compound & theory & e-ph coupling parameter for 0.1 doped holes per atom using the r²SCAN functional & ω_log (r2SCAN, 0.1 holes/atom) [meV] & r2SCAN superconducting transition temperature from anisotropic theory with 0.1 holes per atom [K] & r2SCAN Tc for p-type doping of 0.1 holes per atom [K] \\
\hline
cubic aluminum phosphide & r²SCAN & 0.40 & 22.9 & 0.9 & 0.9 \\